Calculated properties

HSE06 on r²SCAN geometries run on amorphous In-Ga-Zn-O (In:Ga:Zn = 4:2:3), Zn atom (bonded to 4 O; 3.49 Å from the defect) at an O vacancy (charge 0; the missing O was bonded to 2 In and 2 Ga; nearest metals Ga at 1.5 Å, Ga at 1.9 Å, In at 2.4 Å, In at 2.5 Å and Zn at 3.5 Å) (remark: such values missed their lab check; a learned potential made the glass; it may ionize in a larger cell) finished: quadrupole coupling C_Q of ⁶⁷Zn = -23.1 MHz
LAK on r²SCAN geometries run on InGaZnO4 in the amorphous phase, Zn atom (neighbours O at 1.94, 2.04 and 2.10 Å; H at 1.66 Å; nearest metal Ga at 3.00 Å; 1.59 Å from the defect) at an O vacancy holding one H (charge -1; as H on metal; the missing O was bonded to 2 In and 2 Zn; nearest metals Zn at 1.6 Å, Zn at 2.2 Å, In at 2.3 Å, In at 2.6 Å and Zn at 3.1 Å) (remark: such values missed their lab check; a learned potential made the glass; it may ionize in a larger cell; metals trap two of the electrons, and in HSE06 such forms are almost never as stable as charge +1; includes a lasting rearrangement of the glass) finished: quadrupole coupling C_Q of ⁶⁷Zn = -16.9 MHz, field-gradient asymmetry η = 0.43
LAK on r²SCAN geometries run on amorphous In-Ga-Zn-O (In:Ga:Zn = 2:1:1), Zn atom (bonded to 4 O; 2.55 Å from the defect) at an O vacancy (charge +2; the missing O was bonded to 3 In and 1 Zn; nearest metals In at 2.1 Å, In at 2.4 Å, Zn at 2.5 Å, In at 2.8 Å and Zn at 3.1 Å) (remark: such values missed their lab check; a learned potential made the glass; includes a lasting rearrangement of the glass) finished: quadrupole coupling C_Q of ⁶⁷Zn = -22.2 MHz
r2SCAN run on amorphous ternary oxide containing gallium and zinc in a mole ratio of 2 to 1, Zn atom (bonded to 4 O; 2.81 Å from the defect) at interstitial H (charge +1; as a hydroxyl; nearest metals Ga at 2.4 Å, Ga at 2.5 Å, Zn at 2.8 Å, Zn at 2.9 Å and Zn at 3.3 Å) (remark: such values missed their lab check; a learned potential made the glass; includes a lasting rearrangement of the glass) finished: quadrupole coupling C_Q of ⁶⁷Zn = -38.9 MHz, field-gradient asymmetry η = 0.50
LAK on r²SCAN geometries run on amorphous In-Ga-Zn-O (In:Ga:Zn = 1:1:2), Zn atom (bonded to 4 O at 1.89 to 1.99 Å), defect-free, melt-quenched sample 5 (remark: such values missed their lab check; a learned potential made the glass) finished: quadrupole coupling C_Q of ⁶⁷Zn = 18.4 MHz
HSE06 on r²SCAN geometries run on amorphous In-Ga-Zn-O (In:Ga:Zn = 5:1:6), Zn atom (bonded to 3 O and 1 H; to 4 O without the defect; 1.88 Å from the defect) at an O vacancy holding one H (charge -1; as H on metal; the missing O was bonded to 1 In, 1 Ga and 1 Zn; nearest metals Ga at 1.8 Å, Zn at 2.1 Å, In at 2.7 Å, In at 3.0 Å and Zn at 3.0 Å) (remark: such values missed their lab check; a learned potential made the glass; it may ionize in a larger cell; metals trap two of the electrons, and in HSE06 such forms are almost never as stable as charge +1; includes a lasting rearrangement of the glass) finished: quadrupole coupling C_Q of ⁶⁷Zn = 25.3 MHz
LAK on r²SCAN geometries run on amorphous In-Ga-Zn-O (In:Ga:Zn = 1:3:2), Zn atom (bonded to 4 O; to 5 O without the defect; 1.72 Å from the defect) at an O vacancy (charge +2; the missing O was bonded to 1 In, 1 Ga and 1 Zn; nearest metals Zn at 1.7 Å, Ga at 2.0 Å, In at 2.3 Å, Ga at 2.6 Å and Ga at 2.8 Å) (remark: such values missed their lab check; a learned potential made the glass) finished: quadrupole coupling C_Q of ⁶⁷Zn = -18.2 MHz
LAK on r²SCAN geometries run on amorphous In-Ga-Zn-O (In:Ga:Zn = 1:3:6), Zn atom (bonded to 4 O; 2.73 Å from the defect) at interstitial H (charge +1; as a hydroxyl; nearest metals Ga at 2.4 Å, In at 2.6 Å, In at 2.6 Å, Zn at 2.7 Å and Zn at 2.9 Å) (remark: such values missed their lab check; a learned potential made the glass) finished: quadrupole coupling C_Q of ⁶⁷Zn = -19.3 MHz